formula	system	functional	remark	result
O-vacancy defect near the interface of an amorphous SiO2 film on amorphous InGaZnO4	3.1 Å into the amorphous InGaZnO4 from interface 2, total charge 0, reaction: the O vacancy + H2 → 2 H on its cations	RPBE	one path at one site in one model; an end point may not be fully relaxed; the path dips below its start; the reactants have a lower arrangement; not checked against measurements	IS energy referenced to the separated reactants, neutral site and gas-phase H2 1.57 eV
regular Si-O bond near the interface of SiO2 on Si(001)	0.7 Å into the amorphous SiO2 from interface 1, total charge 0, reaction: among the atoms of Si-O + H2, a step that breaks H-H and forms Si-H and O-H	HISS	one path at one site in one model; not checked against measurements	IS energy referenced to the separated reactants, neutral site and gas-phase H2 0.30 eV; EFS relative to neutral site + H2(g) 2.03 eV
O-vacancy defect near the interface of an amorphous HfO2 film on amorphous InGaZn4O7	0.6 Å into the amorphous InGaZn4O7 from interface 1, total charge 0, reaction: the O vacancy + H2 → 2 H on its cations	HISS	one path at one site in one model; the H2 is bound to the site; the reactants have a lower arrangement; not checked against measurements	IS energy referenced to the separated reactants, neutral site and gas-phase H2 1.20 eV
ordinary Ga–O bond in the vicinity of the interface of amorphous Al2O3 on amorphous InGa3Zn2O8	1.3 Å into the amorphous Al2O3 from interface 1, total charge 0, reaction: among the atoms of Ga-O + H2, a step that breaks H-H and forms O-H and Al-H	RPBE	one path at one site in one model; not checked against measurements	IS energy referenced to the separated reactants, neutral site and gas-phase H2 1.55 eV; EFS relative to neutral site + H2(g) 2.38 eV